| compound | symmetry | case | method | remark | surface energy σ [J m⁻²] |
|---|---|---|---|---|---|
| Cu1 Ni2 Sn4 | No. 166 | (10-11) surface plane, thickness t = 3.6 Å | r2SCAN meta-GGA | - | 0.82 |
| Mo2 Pd3 | No. 139 | (101) surface plane, thickness t = 8.1 Å | DFT (PBEsol) | - | 2.68 |
| Ti3Nb2Ru5 | P4/mmm | (101) surface, 9.0 Å film | HSE06 hybrid DFT | doubtful: it includes the strain energy of another functional's geometry | 2.98 |
| Fe2 Ga1 Ti3 | No. 123 | (110) surface plane, thickness t = 4.1 Å | SevenNet-0 (machine-learned potential) | - | 1.72 |